Computed values

Task: estimate the r2SCAN + T-matrix and Boltzmann transport result for a substitutional Ti impurity at the Ga site (Ti_Ga) in GaAs (neutral, 1 unpaired electron, 1e20 defects/cm³) (remark: this method missed its lab check; leaves out scattering by the defect's spin or reorientation).
Answer: lattice thermal conductivity at 300 K (free paths limited by boundaries to 20 nm) 6.03 W/(m K), lattice thermal conductivity at 300 K (free paths limited by boundaries to 100 nm) 11.9 W/(m K) and lattice thermal conductivity at 300 K (free paths limited by boundaries to 1000 nm) 19.9 W/(m K)

Q: What does HSE06 (partly with r2SCAN force constants) + T-matrix and Boltzmann transport give for an interstitial Ru atom (Ru_i) in Si (neutral, 2 unpaired electrons) (remark: the same calculation in r2SCAN missed its lab check; leaves out scattering by the defect's spin or reorientation; rough, as it's largely extrapolated to long waves; from a small supercell, whose images affect the defect strongly)?
A: The lattice thermal conductivity at 300 K (1e21 defects/cm³) is 24.7 W/(m K).

Task: estimate the r2SCAN + T-matrix and Boltzmann transport result for C on In's site in zinc-blende InP (space group F-43m) (charge -1, C relaxed off the site, no free-carrier scattering, 1e20 defects/cm³) (remark: this method missed its lab check on dopants that give free carriers; the defect's scattering is probably a little low; rough, as its electronic state depends on the k-points).
Answer: lattice thermal conductivity at 300 K (free paths limited by boundaries to 20 nm) 3.13 W/(m K), lattice thermal conductivity at 300 K (free paths limited by boundaries to 100 nm) 5.89 W/(m K) and lattice thermal conductivity at 300 K (free paths limited by boundaries to 1000 nm) 10.8 W/(m K)

Q: What does HSE06 (partly with r2SCAN force constants) + T-matrix and Boltzmann transport give for an interstitial W atom (W_i) in c-BN (neutral, 1e20 defects/cm³) (remark: the same calculation in r2SCAN missed its lab check; from a small supercell, whose images affect the defect strongly)?
A: The lattice thermal conductivity at 300 K (free paths limited by boundaries to 20 nm) is 42.9 W/(m K), the lattice thermal conductivity at 300 K (free paths limited by boundaries to 100 nm) is 76.0 W/(m K) and the lattice thermal conductivity at 300 K (free paths limited by boundaries to 1000 nm) is 101 W/(m K).

Task: estimate the HSE06 (partly with r2SCAN force constants) + T-matrix and Boltzmann transport result for a substitutional Ba impurity at the In site (Ba_In) in rhombohedral GaInZnO4 (space group R3m) (ordered model, charge -1, no free-carrier scattering, averaged over directions) (remark: the same calculation in r2SCAN missed its lab check on dopants that give free carriers; the defect's scattering is probably a little low; the real, disordered material conducts heat much less well).
Answer: lattice thermal conductivity at 300 K (1e17 defects/cm³) 24.6 W/(m K), lattice thermal conductivity at 300 K (1e18 defects/cm³) 24.4 W/(m K), lattice thermal conductivity at 300 K (1e19 defects/cm³) 23.3 W/(m K), lattice thermal conductivity at 300 K (1e20 defects/cm³) 19.8 W/(m K) and lattice thermal conductivity at 300 K (1e21 defects/cm³) 11.7 W/(m K)

Task: estimate the PBEsol (partly with r2SCAN force constants) + T-matrix and Boltzmann transport result for interstitial Cl in zinc-blende BP (space group F-43m) (charge +1, no free-carrier scattering, 1e20 defects/cm³) (remark: the same calculation in r2SCAN missed its lab check on dopants that give free carriers; from a small supercell, whose images affect the defect strongly).
Answer: lattice thermal conductivity at 300 K (with only the defect's force-constant change, as if it had no mass) 248 W/(m K)

Task: estimate the HSE06 (partly with r2SCAN force constants) + T-matrix and Boltzmann transport result for Au on Ga's site in beta-Ga2O3 (space group C2/m) (octahedral Ga site, neutral, 1e20 defects/cm³, axes b < c < a) (remark: the same calculation in r2SCAN missed its lab check).
Answer: lattice thermal conductivity at 300 K (along a) 10.4 W/(m K), lattice thermal conductivity at 300 K (along b) 15.9 W/(m K) and lattice thermal conductivity at 300 K (perpendicular to a and b) 13.6 W/(m K)

Task: estimate the r2SCAN + T-matrix and Boltzmann transport result for interstitial Fe in monoclinic HfO2 (space group P21/c) (charge +2, 2 unpaired electrons, no free-carrier scattering, 1e20 defects/cm³, axes a < b < c) (remark: this method missed its lab check on dopants that give free carriers; the defect's scattering is probably a little low; leaves out scattering by the defect's spin or reorientation; the host's anharmonic force constants fit less well than usual).
Answer: lattice thermal conductivity at 300 K (along a) 11.2 W/(m K), lattice thermal conductivity at 300 K (along b) 12.3 W/(m K) and lattice thermal conductivity at 300 K (perpendicular to a and b) 9.54 W/(m K)

Task: estimate the HSE06 (partly with r2SCAN force constants) + T-matrix and Boltzmann transport result for W on C's site in C (space group Fd-3m) (charge +2, W relaxed off the site, no free-carrier scattering, 1e20 defects/cm³) (remark: the same calculation in r2SCAN missed its lab check on dopants that give free carriers; from a small supercell, whose images affect the defect strongly).
Answer: lattice thermal conductivity at 300 K (with only the defect's mass change) 524 W/(m K) and lattice thermal conductivity at 300 K (with only the defect's force-constant change) 853 W/(m K)

Task: estimate the r2SCAN + T-matrix and Boltzmann transport result for W on Si's site in 3C-SiC (space group F-43m) (neutral, 2 unpaired electrons) (remark: this method missed its lab check; leaves out scattering by the defect's spin or reorientation).
Answer: lattice thermal conductivity at 300 K (1e17 defects/cm³) 501 W/(m K), lattice thermal conductivity at 300 K (1e18 defects/cm³) 476 W/(m K), lattice thermal conductivity at 300 K (1e19 defects/cm³) 378 W/(m K) and lattice thermal conductivity at 300 K (1e20 defects/cm³) 179 W/(m K)

Task: estimate the HSE06 (partly with r2SCAN force constants) + T-matrix and Boltzmann transport result for a substitutional B impurity at the N site (B_N) in GaN (charge -1, 1 unpaired electron, no free-carrier scattering, 1e20 defects/cm³, averaged over directions) (remark: the same calculation in r2SCAN missed its lab check on dopants that give free carriers; leaves out scattering by the defect's spin or reorientation; the change in the bonds probably reaches beyond the atoms calculated; from a small supercell, whose images affect the defect strongly).
Answer: lattice thermal conductivity at 300 K (with only the defect's mass change) 238 W/(m K)

Q: What does r2SCAN + T-matrix and Boltzmann transport give for a substitutional K impurity at the Si site (K_Si) in beta-Si3N4 (charge -3, K relaxed off the site, like an interstitial beside a vacancy, no free-carrier scattering, 1e20 defects/cm³, averaged over directions) (remark: this method missed its lab check on dopants that give free carriers; this method makes the pure crystal's conductivity far too high; rough, as a distortion around the defect is nearly unstable)?
A: The lattice thermal conductivity at 300 K (with only the defect's mass change) is 190 W/(m K).

Task: estimate the r2SCAN + T-matrix and Boltzmann transport result for an interstitial B atom (B_i) in wurtzite BeO (space group P6_3mc) (charge +3, no free-carrier scattering, 1e20 defects/cm³, averaged over directions) (remark: this method missed its lab check on dopants that give free carriers; the defect's scattering is probably a little low).
Answer: lattice thermal conductivity at 300 K (free paths limited by boundaries to 20 nm) 37.4 W/(m K), lattice thermal conductivity at 300 K (free paths limited by boundaries to 100 nm) 71.3 W/(m K) and lattice thermal conductivity at 300 K (free paths limited by boundaries to 1000 nm) 110 W/(m K)

Q: What does r2SCAN + T-matrix and Boltzmann transport give for an interstitial Ni atom (Ni_i) in cubic In2O3 (charge +4, no free-carrier scattering) (remark: this method missed its lab check on dopants that give free carriers; the defect's scattering is probably a little low; rough, as it's largely extrapolated to long waves)?
A: The lattice thermal conductivity at 300 K (1e21 defects/cm³) is 3.49 W/(m K).

Q: What does r2SCAN + T-matrix and Boltzmann transport give for an interstitial Mo atom (Mo_i) in cubic BAs (space group F-43m) (neutral) (remark: this method missed its lab check; rough, as it's largely extrapolated to long waves)?
A: The lattice thermal conductivity at 300 K (1e21 defects/cm³) is 29.6 W/(m K).

Q: What does r2SCAN + T-matrix and Boltzmann transport give for substitutional I (I_Ge) in Ge (charge +1, no free-carrier scattering) (remark: this method missed its lab check on dopants that give free carriers; rough, as it's largely extrapolated to long waves; rough, as its electronic state depends on the k-points; sensitive to a small gap between the defect's levels)?
A: The lattice thermal conductivity at 300 K (1e21 defects/cm³) is 8.87 W/(m K).

Q: What does PBEsol (partly with r2SCAN force constants) + T-matrix and Boltzmann transport give for C on Zn's site in ZnTe (space group F-43m) (neutral) (remark: the same calculation in r2SCAN missed its lab check; from a small supercell, whose images affect the defect strongly)?
A: The lattice thermal conductivity at 300 K (1e17 defects/cm³) is 21.6 W/(m K), the lattice thermal conductivity at 300 K (1e18 defects/cm³) is 21.3 W/(m K), the lattice thermal conductivity at 300 K (1e19 defects/cm³) is 18.9 W/(m K), the lattice thermal conductivity at 300 K (1e20 defects/cm³) is 11.0 W/(m K) and the lattice thermal conductivity at 300 K (1e21 defects/cm³) is 3.90 W/(m K).

Q: What does r2SCAN + T-matrix and Boltzmann transport give for a vacancy on O's site in monoclinic ZrO2 (space group P21/c) (fourfold O site, neutral, 1e20 defects/cm³, averaged over directions) (remark: this method missed its lab check; the host's anharmonic force constants fit less well than usual; a lower structure may have been missed; this charge state may not be the stable one)?
A: The lattice thermal conductivity at 300 K (free paths limited by boundaries to 20 nm) is 5.02 W/(m K), the lattice thermal conductivity at 300 K (free paths limited by boundaries to 100 nm) is 7.34 W/(m K) and the lattice thermal conductivity at 300 K (free paths limited by boundaries to 1000 nm) is 9.53 W/(m K).

Task: estimate the r2SCAN + T-matrix and Boltzmann transport result for a substitutional Ti impurity at the Mg site (Ti_Mg) in MgO (charge +1, 1 unpaired electron, no free-carrier scattering, 1e20 defects/cm³) (remark: this method missed its lab check on dopants that give free carriers; the defect's scattering is probably a little low; leaves out scattering by the defect's spin or reorientation).
Answer: lattice thermal conductivity at 300 K (with only the defect's force-constant change) 50.2 W/(m K)

Q: What does HSE06 (partly with r2SCAN force constants) + T-matrix and Boltzmann transport give for a substitutional Pd impurity at the Al site (Pd_Al) in AlN (charge -3, no free-carrier scattering, 1e20 defects/cm³) (remark: the same calculation in r2SCAN missed its lab check on dopants that give free carriers; the defect's scattering is probably a little low; from a small supercell, whose images affect the defect strongly; rough, as an atom is too loosely held to be harmonic)?
A: The lattice thermal conductivity at 300 K (perpendicular to c) is 96.7 W/(m K) and the lattice thermal conductivity at 300 K (along c) is 103 W/(m K).

Task: estimate the PBEsol (partly with r2SCAN force constants) + T-matrix and Boltzmann transport result for Y on In's site in wurtzite InN (space group P63mc) (neutral, averaged over directions) (remark: the same calculation in r2SCAN missed its lab check; the host's gap nearly or wholly closes in this functional).
Answer: lattice thermal conductivity at 300 K (1e17 defects/cm³) 112 W/(m K), lattice thermal conductivity at 300 K (1e18 defects/cm³) 112 W/(m K), lattice thermal conductivity at 300 K (1e19 defects/cm³) 107 W/(m K), lattice thermal conductivity at 300 K (1e20 defects/cm³) 83.7 W/(m K) and lattice thermal conductivity at 300 K (1e21 defects/cm³) 37.8 W/(m K)

Task: estimate the r2SCAN + T-matrix and Boltzmann transport result for Cu on Ga's site in zinc-blende GaSb (space group F-43m) (charge -2, no free-carrier scattering, 1e20 defects/cm³) (remark: this method missed its lab check on dopants that give free carriers).
Answer: lattice thermal conductivity at 300 K (with only the defect's mass change) 36.1 W/(m K)

Task: estimate the PBEsol (partly with r2SCAN force constants) + T-matrix and Boltzmann transport result for interstitial Mg in rutile SnO2 (space group P42/mnm) (charge +2, no free-carrier scattering, 1e20 defects/cm³) (remark: the same calculation in r2SCAN missed its lab check on dopants that give free carriers; the defect's scattering is probably a little low).
Answer: lattice thermal conductivity at 300 K (perpendicular to c) 22.6 W/(m K) and lattice thermal conductivity at 300 K (along c) 34.7 W/(m K)

Task: estimate the PBEsol (partly with r2SCAN force constants) + T-matrix and Boltzmann transport result for interstitial Fe in α-Al2O3 (space group R-3c) (charge +1, 3 unpaired electrons, no free-carrier scattering, 1e20 defects/cm³, averaged over directions) (remark: the same calculation in r2SCAN missed its lab check on dopants that give free carriers; the defect's scattering is probably a little low; leaves out scattering by the defect's spin or reorientation; sensitive to a small gap between the defect's levels).
Answer: lattice thermal conductivity at 300 K (with only the defect's force-constant change, as if it had no mass) 27.3 W/(m K)

Task: estimate the r2SCAN + T-matrix and Boltzmann transport result for Cr on Al's site in zinc-blende AlAs (space group F-43m) (charge -1, 4 unpaired electrons, no free-carrier scattering) (remark: this method missed its lab check on dopants that give free carriers; the defect's scattering is probably a little low; leaves out scattering by the defect's spin or reorientation).
Answer: lattice thermal conductivity at 300 K (1e17 defects/cm³) 99.4 W/(m K), lattice thermal conductivity at 300 K (1e18 defects/cm³) 91.1 W/(m K), lattice thermal conductivity at 300 K (1e19 defects/cm³) 60.5 W/(m K), lattice thermal conductivity at 300 K (1e20 defects/cm³) 22.7 W/(m K) and lattice thermal conductivity at 300 K (1e21 defects/cm³) 6.13 W/(m K)